- TiAlN2 [I41/amd], F migration by the interstitial mechanism, at rest F takes a site of N and pushes that atom out, in the fastest direction, along [001]: RPBE + harmonic transition-state theory on rescaled r2SCAN geometries and vibrations (remark: not checked against measurements; most of the impurity would be trapped at vacancies, so a measured diffusivity would be lower; reaching this path from the most stable site may cost more) log10 of the diffusion coefficient in m²/s at 100 °C -21.5, log10 of the diffusion coefficient in m²/s at 400 °C -15.2, log10 of the diffusion coefficient in m²/s at 800 °C -12.1, effective activation energy of diffusivity, −kB d(ln D)/d(1/T), at 400 °C 1.05 eV, log10 D0 (D0 in m²/s, T = 400 °C) -7.4
- bare NiSi(010), in the setting Pnma, whose b is the shortest axis, surface Si atom (bonded to 4 Ni and Si, and to N of the adsorbate; level with the adsorbate-free surface's top heavy atom) beside intact adsorbed SiH2(NMe2)2, coverage 0.89 per nm²: PBEsol ΔSCF on r2SCAN+rVV10 geometries (remark: its lab check passed, but had no case like this; the thin slab distorts; the surface is metastable, as it has a lower form) Si 2p3/2 core-level binding energy relative to EF (calibrated against one experimental peak) 100.29 eV, Si 2p3/2 relative binding energy (substrate line set to zero) 0.53 eV
- wet-etch step in which HF in water breaks the Ge-H bond of GeF3-H, 3 additional explicit H₂O, etchant at 1 mol L⁻¹, alternative pathway (associative) rather than the lowest found: ωB97M-V/C-PCM//B3LYP-D4 (remark: this method missed its lab check; rough, as a constrained structure stands in for a saddle; ωB97M-V's barriers for Ge and SiGe are far above those from measured etch rates) overall free-energy barrier ΔG‡ (25 °C, largest climb from the reactants or any earlier minimum) 88.3 kJ/mol
- gas-phase dissociation TiEtCl2⁻ (rearranged) → TiEtCl⁻ (rearranged) + Cl: ωB97M-V//ωB97X-D3(BJ) (remark: not checked against measurements; a ground state's spin is unsure) energy of dissociation at 0 K 5.62 eV
- layer-ordered wurtzite AlN with Y on 8.33% of cation sites, all in every second (0001) cation layer, Al44Y4N48 cell at zero stress, uniform ferroelectric switching through the h-BN-like structure: r2SCAN+rVV10 transition-state volume per cation 20.67 Å3, axial ratio c/a of the saddle-point configuration 1.279, computed E_gap (at the transition state) 3.14 eV
- elementary step HCOOH* → HCOO* + H* over Ru(0001) in the presence of 1.3 adsorbed PhEt molecules per nm², 1.59 nm² cell, PhEt: ethylbenzene: harmonic transition-state theory on RPBE//rev-vdW-DF2 log10(kf/s⁻¹) at 200 °C 10.9, log10(kf/s⁻¹) at 300 °C 11.3, log10(kf/s⁻¹) at 400 °C 11.6, common logarithm of the rate constant of the back reaction in s⁻¹ per site, at 300 °C and unit coverages 2.9
- TaSi2 [P6222], Co migration by the vacancy mechanism, on Ta's site, paired with a vacancy of Ta, rich limits set by the pure elements or spontaneous vacancies, ignoring other compounds: PBEsol on r2SCAN geometries (remark: the same calculation in r2SCAN missed its lab check; an upper bound; a lower path may be missing; diffusion in real samples may be far faster) Q with thermal equilibrium vacancies (Ta-rich limit) 8.40 eV, Q with thermal equilibrium vacancies (Si-rich limit) 6.65 eV
- interstitial H near the interface of orthorhombic Hf0.5Zr0.5O2(100) on amorphous Al2O3, 2.5 Å into the amorphous Al2O3 from interface 2, bonded to 1 O at charge +1, bonded to 2 Al at charge -1: TASK (remark: one site in one model; a metastable level in HSE06; the same calculation in HSE06 missed its lab check) ε(0/-1) − E_VBM (orthorhombic Hf0.5Zr0.5O2) 0.77 eV
- α-quartz GeO2, oxygen divacancy (VO–VO), charge +1, spin 1/2, about C1 symmetry, nucleus: O with 2 Ge at 1.73 to 1.76 Å, 3.47 Å from the atom with the most spin: HSE (remark: this charge is never the stable one) local p-channel spin population (PAW-sphere projection) 0.036 electrons
- formation of H2SO4 and Si(OH)4 from H2O and Si(OH)3(OS(O)2(OH)) in an aqueous medium, pure water as a continuum only, non-dissociated solutes at 1 mol/L: DLPNO-CCSD(T)/CBS//B3LYP-D4 plus ωB97M-V/SMD solvation (remark: checked against only a few measurements) reaction free energy at 25 °C -13.0 kJ/mol
- dissociative electron attachment to gas-phase CF3CH2I yielding CF3CH2⁻ + I, parent molecule: 1,1,1-trifluoro-2-iodoethane: r2SCAN-D4//ωB97X-D3(BJ) (remark: not checked against measurements) thermochemical threshold at 0 K 0.84 eV
- a rearranged form of hydroxylated hexagonal La2O3(0001), with OH, after replacing 0.8 OH per nm² by Cl, 1.20 nm² cell: r2SCAN+rVV10 HOMO level of the slab's upper half relative to vacuum -4.94 eV, LUMO level of the upper half of the slab relative to vacuum -0.93 eV
- cubic TiN [Fm-3m, no. 225], B bound to the N vacancy, B coordinated by 6 Ti: r2SCAN+rVV10 on rescaled r2SCAN geometries (remark: not checked against measurements) vacancy trapping energy of interstitial boron neglecting zero-point energy (positive when trapping is favorable) 5.93 eV, B–vacancy binding energy (relative to interstitial B, positive for attraction, with r2SCAN ZPE correction) 5.94 eV
- α-cristobalite SiO2(101) surface with 4.9 single silanols/nm², etch step (*O)3Si(OCH3) + HF(g) + H2O(g) → (*O)2SiF(OCH3) + *OH + H2O(g) (HF breaking the Si-O back bond, with H2O as the proton's relay), supercell cross-section 1.63 nm²: RPBE//r2SCAN+rVV10 (remark: r2SCAN+rVV10 missed its lab check on barriers; the product is barely a minimum) transition-state energy relative to the adsorbed products -0.09 eV
- oxidative addition reaction RhCl(PF3)2 + H2 → RhH2Cl(PF3)2 in the gas phase: transition-state theory with Eckart tunneling on PW6B95-D3(BJ)//ωB97X-D3(BJ) (remark: the same calculation in ωB97M-V missed its lab check on rates; in ωB97M-V at 300 °C it's limited by collisions, so only an upper bound; overstated, as the saddle lies below the reactants; may be far slower at low pressure) decadic logarithm of the reaction rate constant in cm³ per molecule per second at 100 °C in the high-pressure limit -9.3, decadic logarithm of the reaction rate constant in cm³ per molecule per second at 200 °C in the high-pressure limit -9.9, decadic logarithm of the reaction rate constant in cm³ per molecule per second at 300 °C in the high-pressure limit -10.2, decadic logarithm of the reaction rate constant in cm³ per molecule per second at 400 °C in the high-pressure limit -10.5
- α-Al2O3 [R-3c, no. 167], Cu dopant on an Al site (CuAl), minimum-energy configuration at every charge state: DD-r2SCAN (remark: the supercell may bias an open shell's anisotropy; not checked against measurements) minimum principal component of the elastic dipole tensor for q = 0 (positive = expansive) 2.9 eV, P2 (q = 0), elastic dipole tensor eigenvalue with P1 ≤ P2 ≤ P3 (positive for expansion) 3.3 eV, maximum eigenvalue of the elastic dipole tensor Pij for q = 0 (positive = expansive) 3.3 eV